Computed values

Calculations on a C atom (in a molecule with no bond to the surface; bonded to H and 2 N; C-N 1.32 to 1.34 Å) of intact adsorbed 1,2,4-triazole on trimethylsilylated α-cristobalite SiO2(101) (2.4 OSiMe3/nm², 2.4 OH/nm²) (adsorbed at a surface density of 0.61 × 10¹⁴ per cm²) with HSE06 ΔSCF on r2SCAN+rVV10 geometries (remark: not checked against measurements; one of several forms of this termination) yield a core-level C 1s binding-energy shift (relative to C bonded to H and 2 N in gaseous triazole, 1.32 and 1.34 Å from its heavy neighbours) of -1.06 eV. With PBEsol ΔSCF on r2SCAN+rVV10 geometries, we obtain for a C atom (in C6H15O3Si; bonded to 2 H, O and C; C-O 1.45 Å, C-C 1.51 Å; one of 2 alike) of reacted Si(OEt)4 (split into C6H15O3Si (on Hf and O) and C2H5O (on Hf)) on bare (001) surface of monoclinic HfO2 (adsorbed at a surface density of 0.95 × 10¹⁴ per cm²) (remark: not checked against measurements; the surface is metastable, as it has a lower form; other products may be lower) a core-level C 1s binding-energy shift (relative to C bonded to 2 H, O and C in gaseous Si(OEt)4) of 0.62 eV. With r2SCAN ΔSCF on r2SCAN+rVV10 geometries, we obtain for a C atom (in a molecule with no bond to the surface; bonded to 3 H and C; one of 3 alike) of intact adsorbed (2,4-dimethylpentadienyl)(ethylcyclopentadienyl)ruthenium on hydroxylated α-Al2O3(0001) (15.3 bridging OH/nm²) (adsorbed at a surface density of 0.73 × 10¹⁴ per cm²) (remark: not checked against measurements) a core-level C 1s binding-energy shift (relative to C bonded to 3 H and C in gaseous Ru(EtCp)(dmpd), C-C 1.50 Å) of -0.66 eV, an initial-state part of the C 1s shift (relative to C bonded to 3 H and C in gaseous Ru(EtCp)(dmpd), C-C 1.50 Å) of -0.07 eV and a final-state (screening) part of the C 1s shift (relative to C bonded to 3 H and C in gaseous Ru(EtCp)(dmpd), C-C 1.50 Å) of -0.59 eV.